First-principles data

Formula	Symmetry	Case	Method	Remark	Result
tetragonal Sr2RuNbO6	I4/m, #87	-2% uniaxial strain along [110]	MACE-MPA-0 (machine-learned potential)	-	energy relative to the unstrained cell 2.939 meV/atom; uniaxial stress, positive in tension -3.746 GPa
orthorhombic Mg2ZnO3	Immm, #71	-2% biaxial strain in the (010) plane	PBE	-	energy relative to the unstrained cell 7.415 meV/atom; mean in-plane stress, positive in tension -6.132 GPa
orthorhombic VNbS4	Cmmm, #65	+2% biaxial strain in the (001) plane	MACE-MPA-0 (machine-learned potential)	-	energy relative to the unstrained cell 6.906 meV/atom; mean in-plane stress, positive in tension 2.833 GPa
rhombohedral SnPbSe2	R-3m, #166	-1.2% biaxial strain in the (10-10) plane	PET-MAD-S 1.6 (machine-learned potential)	-	energy relative to the unstrained cell 1.671 meV/atom; mean in-plane stress, positive in tension -0.816 GPa
ScInN2	P3m1	-1% biaxial strain in the (0001) plane	PBE	-	energy relative to the unstrained cell 2.115 meV/atom; mean in-plane stress, positive in tension -2.242 GPa
CuInAsCl	I212121	+2% biaxial strain in the (100) plane	PBEsol	-	energy relative to the unstrained cell 2.188 meV/atom; mean in-plane stress, positive in tension 0.812 GPa
KAg3Se2	C2/m	+1.5% biaxial strain in the (010) plane	PBE	-	energy relative to the unstrained cell 1.631 meV/atom; mean in-plane stress, positive in tension 0.715 GPa
orthorhombic KHg2	Imma, #74	-1.2% uniaxial strain along [100]	PET-MAD-S 1.6 (machine-learned potential)	-	energy relative to the unstrained cell 0.257 meV/atom; uniaxial stress, positive in tension -0.212 GPa
orthorhombic ScIn2N3	Cmc21, #36	-0.5% uniaxial strain along [001]	PBEsol	-	energy relative to the unstrained cell 0.114 meV/atom; uniaxial stress, positive in tension -0.491 GPa
orthorhombic CoPt3Si8	Cmmm, #65	+1.5% uniaxial strain along [001]	MACE-MPA-0 (machine-learned potential)	-	energy relative to the unstrained cell 0.980 meV/atom; uniaxial stress, positive in tension 1.368 GPa
rhombohedral CdZnTe2	R3m, #160	+3.6% shear strain between [1-100] and [0001]	PET-OMat-S (machine-learned potential)	-	energy relative to the unstrained cell 1.905 meV/atom; shear stress 0.519 GPa
orthorhombic ZnSiO3	Imm2, #44	+2.4% uniaxial strain along [100], other dimensions held	SevenNet-l3i5+D3(BJ) (machine-learned potential)	-	energy relative to the unstrained cell 6.110 meV/atom; uniaxial stress, positive in tension 9.023 GPa
beta-tridymite SiO2	-	+2.25% shear strain between [0001] and [1-100]	non-SCC DFTB (tight binding)	-	energy relative to the unstrained cell 1.217 meV/atom; shear stress 1.069 GPa
MoSeTe	P-6m2	+2.25% biaxial strain in the (0001) plane	LDA	-	energy relative to the unstrained cell 13.17 meV/atom; mean in-plane stress, positive in tension 4.084 GPa
hexagonal Cr3Fe3Sn2	P-6m2, #187	+2% uniaxial strain along [0001]	PET-OMat-S (machine-learned potential)	-	energy relative to the unstrained cell 3.494 meV/atom; uniaxial stress, positive in tension 3.896 GPa
monoclinic Sc4AlN5	C2/m, #12	+2% biaxial strain in the (010) plane, other dimensions held	PET-OMat-S (machine-learned potential)	-	energy relative to the unstrained cell 12.88 meV/atom; mean in-plane stress, positive in tension 9.021 GPa
SnSiGe2	P31m	+3% biaxial strain in the (0001) plane	GFN1-xTB (tight binding)	-	energy relative to the unstrained cell 15.56 meV/atom; mean in-plane stress, positive in tension 3.189 GPa
orthorhombic SnSi3O8	Cmmm, #65	+2.4% uniaxial strain along [100], other dimensions held	PBEsol	-	energy relative to the unstrained cell 7.811 meV/atom; uniaxial stress, positive in tension 11.93 GPa
monoclinic WMo3O12	Pm, #6	+2.4% biaxial strain in the (001) plane, other dimensions held	rVV10	-	energy relative to the unstrained cell 11.78 meV/atom; mean in-plane stress, positive in tension 5.537 GPa
orthorhombic TaNb3As2P2	Pmm2, #25	-3.6% biaxial strain in the (001) plane	r²SCAN	-	energy relative to the unstrained cell 51.52 meV/atom; mean in-plane stress, positive in tension -13.86 GPa
trigonal Sn2Ge5Si	P3m1, #156	-2.4% biaxial strain in the (0001) plane	PBEsol	doubtful	energy relative to the unstrained cell 14.39 meV/atom
rhombohedral Ge3Si3N8	R3, #146	-3.6% biaxial strain in the (0001) plane	PBEsol	doubtful	energy relative to the unstrained cell 46.20 meV/atom
zinc-blende HgSe	F-43m, #216	+0.75% biaxial strain in the (001) plane	LDA	-	energy relative to the unstrained cell 0.308 meV/atom; mean in-plane stress, positive in tension 0.261 GPa
monoclinic Ag3In3SnSb	Pm, #6	-2.4% biaxial strain in the (010) plane	PET-OMAD-S (machine-learned potential)	-	energy relative to the unstrained cell 4.639 meV/atom; mean in-plane stress, positive in tension -1.432 GPa